Simulation summary

Formula & Case & Method & Remark & Result \\
\hline
hydroxyl-terminated α-Al2O3(0001) at a bridging OH coverage of 15.3 nm⁻² & C atom (bonded to 3 H and C) of intact adsorbed AlH3(NEtMe2), coverage 0.73 per nm² & HSE06 ΔSCF on r2SCAN+rVV10 geometries & its lab check passed, but had no case like this & core-level C 1s binding energy (from the vacuum level of the adsorbate-free surface, calibrated to one measured line) 289.94 eV \\
unpassivated germanium (100) in the p(2×2) tilted-dimer structure & C atom (in CH3In; bonded to 3 H and In) of the adsorbed product of the step InMe2* → InMe* + Me* (earlier: InMe3 dissociates at its bond to Me), coverage 0.78 per nm² & PBEsol ΔSCF on r2SCAN+rVV10 geometries & its lab check passed, but had no case like this; the product may have lower forms & core-level C 1s binding energy (from the vacuum level of the adsorbate-free surface, calibrated to one measured line) 288.25 eV \\
hydroxylated m-HfO2(001) at a bridging OH coverage of 7.6 nm⁻² & C atom (in C11H24HfN3; bonded to 3 H and N; C-N 1.46 Å; one of 4 alike) of reacted HfCp(NMe2)3 (turned into C11H24HfN3 (with H from the slab, on Hf and O)), coverage 0.95 per nm² & r2SCAN ΔSCF on r2SCAN+rVV10 geometries & its lab check passed, but had no case like this; other products may be lower & core-level C 1s binding energy (from the vacuum level of the adsorbate-free surface, calibrated to one measured line) 291.00 eV \\
hydroxylated wurtzite ZnO(10-10) with 3.0 on-top OH, 3.0 μ-OH and 3.0 H2O per square nanometre & C atom (in C8H25HfN4; bonded to 3 H and N; one of 8 alike) of reacted Hf(NMe2)4 (turned into C8H25HfN4 (with H from the slab, on O)), coverage 0.75 per nm² & PBEsol ΔSCF on r2SCAN+rVV10 geometries & its lab check passed, but had no case like this; other products may be lower & core-level C 1s binding energy (from the vacuum level of the adsorbate-free surface, calibrated to one measured line) 290.23 eV \\
clean c-TaN(100) with a distorted structure & C atom (bonded to 2 O and C, and to N of the surface) of intact adsorbed EtCOOH, coverage 0.65 per nm² & PBEsol ΔSCF on r2SCAN+rVV10 geometries & its lab check passed, but had no case like this; the thin slab distorts; the surface is metastable, as it has a lower form; the slab is probably too thin, so it may be 0.4 eV off; at best metastable, as a reacted form is lower & core-level C 1s binding energy (from the Fermi level, calibrated to one measured line) 288.80 eV \\
amorphous SiO2 slab with 2.1 –OSiMe3/nm² and 2.1 OH/nm² on its surface & C atom (in C2HF3O2; bonded to 3 F and C) of reacted CF3COOH (turned into C3H4F3O2 (with CH3 from the slab, on Si)), coverage 0.69 per nm² & HSE06 ΔSCF on r2SCAN+rVV10 geometries & its lab check passed, but had no case like this; one small patch, and a learned potential made the glass; the surface is metastable, as it has a lower form; other products may be lower & core-level C 1s binding energy (from the vacuum level of the adsorbate-free surface, calibrated to one measured line) 297.26 eV \\
TiO2(001) (anatase, hydroxylated, terminal OH at 4.7 nm⁻²) & C atom (in C2H7O3Ti; bonded to 3 H and O; one of 2 alike) of the adsorbed product of the step O-Ti(OMe)3* + H2O → O-Ti(OH)(OMe)2* + MeOH (earlier: Ti(OMe)4 monomer binds at O-H and loses OMe as MeOH), coverage 0.78 per nm² & PBEsol ΔSCF on r2SCAN+rVV10 geometries & its lab check passed, but had no case like this; the real surface's full reconstruction is left out; the product may have lower forms & core-level C 1s binding energy (from the vacuum level of the adsorbate-free surface, calibrated to one measured line) 291.53 eV \\
O-precovered Ru(0001) (0.25 ML, hcp sites, 2×2) & C atom (bonded to 3 H and F) of intact adsorbed CH3F, coverage 0.99 per nm² & RPBE ΔSCF on r2SCAN+rVV10 geometries & its lab check passed, but had no case like this & core-level C 1s binding energy (from the Fermi level, calibrated to one measured line) 286.72 eV \\
bare β-Si3N4 (0001) surface & C atom (bonded to 3 H and N; C-N 1.50 Å) of intact adsorbed Ta(NMe2)5, coverage 0.67 per nm² & PBEsol ΔSCF on r2SCAN+rVV10 geometries & its lab check passed, but had no case like this; the surface is metastable, as it has a lower form; at best metastable, as a reacted form is lower & core-level C 1s binding energy (from the vacuum level of the adsorbate-free surface, calibrated to one measured line) 290.38 eV \\
bare (100)-oriented copper surface & C atom (bonded to H and 2 C, and to Cu of the surface) of intact adsorbed hexafluoroacetylacetone (enol), coverage 0.99 per nm² & RPBE ΔSCF on r2SCAN+rVV10 geometries & its lab check passed, but had no case like this & core-level C 1s binding energy (from the Fermi level, calibrated to one measured line) 284.32 eV \\
Si(100)-(2×1), with one H on each dimer atom & C atom (in C5H7CuO2; bonded to 3 H and C; one of 2 alike) of the adsorbed product of the step Si-H* + Cu(acac)2 → Si-Cu(acac)* + Hacac, coverage 0.85 per nm² & r2SCAN ΔSCF on r2SCAN+rVV10 geometries & its lab check passed, but had no case like this; the product may have lower forms & core-level C 1s binding energy (from the vacuum level of the adsorbate-free surface, calibrated to one measured line) 289.66 eV \\
clean monoclinic ZrO2(-111) slab & C atom (bonded to 3 H and In, and to Zr of the surface) of intact adsorbed InMe3, coverage 0.75 per nm² & r2SCAN ΔSCF on r2SCAN+rVV10 geometries & its lab check passed, but had no case like this & core-level C 1s binding energy (from the vacuum level of the adsorbate-free surface, calibrated to one measured line) 288.38 eV \\
Mo(110), with half a layer of O in threefold hollows (2×1) & C atom (bonded to 3 H and C; C-C 1.53 Å; one of 3 alike) of intact adsorbed Hf(NEtMe)4, coverage 0.55 per nm² & r2SCAN ΔSCF on r2SCAN+rVV10 geometries & its lab check passed, but had no case like this; at best metastable, as a reacted form is lower & core-level C 1s binding energy (from the Fermi level, calibrated to one measured line) 284.58 eV \\
Si0.5Ge0.5(100) with all dimers as OH–Si–Ge–H, alternating in orientation along the row & C atom (in C2H5Zn; bonded to 2 H, C and Zn) of the adsorbed product of the step O-H* + ZnEt2 → O-ZnEt* + C2H6, coverage 0.82 per nm² & r2SCAN ΔSCF on r2SCAN+rVV10 geometries & its lab check passed, but had no case like this; one random arrangement of the alloy; the product may have lower forms & core-level C 1s binding energy (from the vacuum level of the adsorbate-free surface, calibrated to one measured line) 288.93 eV \\
bare bixbyite Y2O3(111) & C atom (in CH3O; bonded to 3 H and O) of reacted MeOH (split into CH3O (on Y) and H (on O)), coverage 0.52 per nm² & HSE06 ΔSCF on r2SCAN+rVV10 geometries & its lab check passed, but had no case like this; other products may be lower & core-level C 1s binding energy (from the vacuum level of the adsorbate-free surface, calibrated to one measured line) 291.32 eV \\
(010)-oriented monoclinic HfO2 between two (001)-oriented TiN electrodes & added C atom (bonded to 1 Ti at 1.95 Å and 3 Hf at 2.07 to 2.19 Å; 2.1 Å into the monoclinic HfO2(010) from the electrode's outer plane) at interstitial C (2.1 Å into the monoclinic HfO2(010) from the electrode's outer plane) in a stack & LAK ΔSCF on r2SCAN geometries & atoms' shifts narrowly missed their lab check; one small model of the interface; the stack has a lower, rebuilt form; includes a wider rearrangement of the stack; atoms move off their sites; the oxide's binding energies are probably too high & core-level C 1s binding energy (from the Fermi level, calibrated to one measured line) 280.97 eV \\